formula, symmetry, functional, threshold energy for direct absorption of 1 per micrometer [eV], calculated absorption threshold measured from the band-gap energy [eV], threshold energy for direct absorption of 10 per micrometer [eV], direct absorption coefficient at 589 nm [per μm], limiting efficiency of a 0.5-micrometre-thick solar cell based on the direct absorption spectrum [%]
TlAg₂PO₄, I222, r²SCAN shifted to the HSE06 gap, 3.51, 0.72, 4.14, 0.00, 2.0
Pb₄Zn₂Si₃O₁₁(SO₄), P2₁, r²SCAN shifted to the HSE06 gap + SOC, 4.63, 0.22, 5.03, 0.00, 0.0
LiUO₂(BO₃), P2₁/c, r²SCAN shifted to the HSE06 gap, 4.04, 0.08, 4.11, 0.00, 0.0
apatite-type NaSr₃Y(PO₄)₃F, P3̄, r²SCAN shifted to the HSE06 gap, 8.15, 0.87, 8.45, 0.00, 0.0
KCo₂ScF₈, C2/m, r²SCAN+U shifted to the HSE06 gap, 5.38, 0.05, 7.11, 0.00, 0.0
C₁₈H₃₀O₂, P1̄, r²SCAN+rVV10 shifted to the HSE06 gap, 4.52, 0.13, 4.57, 0.00, 0.0
RbCdHfF₇, Cmcm, r²SCAN shifted to the HSE06 gap, 8.14, 0.70, 8.84, 0.00, 0.0
Li₃CmS₃, R3̄, r²SCAN shifted to the HSE06 gap, 4.23, 0.29, 4.32, 0.00, 0.0
NaAsP2O8, C2/m, r²SCAN shifted to the HSE06 gap, 5.04, 0.49, 5.83, 0.00, 0.0
RaY₂NiO₅, Immm, r²SCAN+U shifted to the HSE06 gap, 4.62, 0.67, 5.00, 0.00, 0.0
(NH₄)₂Zn₂P₆O₁₈·8H₂O, P1̄, r²SCAN+rVV10 shifted to the HSE06 gap, 7.83, 0.84, 8.87, 0.00, 0.0
Bi2GaTaO7, Imma, r²SCAN shifted to the HSE06 gap, 3.74, 0.58, 4.31, 0.00, 0.5
LiInSnCl6, P-31c, r²SCAN+rVV10 shifted to the HSE06 gap, 3.41, 0.14, 3.57, 0.00, 1.6
TaSbO₄, Pnna, r²SCAN shifted to the HSE06 gap, 4.26, 0.08, 4.56, 0.00, 0.0
K2CuP4O12, Cc, r²SCAN shifted to the HSE06 gap, 4.68, 0.01, 6.05, 0.00, 0.0
Rb4CeO4, P-1, r²SCAN shifted to the HSE06 gap, 3.54, 0.18, 3.77, 0.00, 1.1
MnHClF₂, P2₁/m, r²SCAN+U+rVV10 shifted to the HSE06 gap, 6.05, 0.28, 6.30, 0.00, 0.0
RbSbO(OH)₄, P1̄, r²SCAN shifted to the HSE06 gap, 5.78, 0.37, 6.47, 0.00, 0.0
NaTl₂Al₃F₁₂, R3̄m, r²SCAN shifted to the HSE06 gap + SOC, 6.60, 0.02, 6.60, 0.00, 0.0
RbSrPO₄, Pnma, r²SCAN shifted to the HSE06 gap, 7.74, 0.70, 8.44, 0.00, 0.0
Rb₂KBi₂Cl₉, P321, r²SCAN shifted to the HSE06 gap + SOC, 3.10, 0.18, 3.27, 0.00, 3.2
YScUO₆, P3̄1c, r²SCAN shifted to the HSE06 gap, 4.20, 0.29, 4.88, 0.00, 0.0
Cs₃ReO₅, Cmcm, r²SCAN shifted to the HSE06 gap, 4.22, 0.10, 4.49, 0.00, 0.0
NaLiPbBr4, Imma, r²SCAN+rVV10 shifted to the HSE06 gap, 4.29, 0.27, 4.50, 0.00, 0.0
AlCrF6, P-31c, r²SCAN+U shifted to the HSE06 gap, 6.00, 0.07, 8.05, 0.00, 0.0
KYbMo2O8, Pbcn, r²SCAN shifted to the HSE06 gap, 4.51, 0.13, 7.72, 0.00, 0.0
Cs5LiFe2F12, R-3m, r²SCAN+U shifted to the HSE06 gap, 5.37, 0.02, 6.44, 0.00, 0.0
litidionite (KNaCuSi₄O₁₀), -, r²SCAN shifted to the HSE06 gap, 5.08, 0.57, 6.58, 0.00, 0.0
Na₃PtSc₃O₈, R3̄m, r²SCAN shifted to the HSE06 gap, 4.45, 0.63, 5.46, 0.00, 0.0
Pb₅Zr₄TiO₁₅, Cm, r²SCAN shifted to the HSE06 gap, 4.03, 0.03, 4.62, 0.00, 0.0
Cu₃(PO₄)₂·H₂O, C2/c, r²SCAN shifted to the HSE06 gap, 3.75, 0.02, 4.19, 0.00, 0.4
RbC₄O₂N₂H₃S, C2/m, r²SCAN shifted to the HSE06 gap, 3.99, 0.01, 4.03, 0.00, 0.0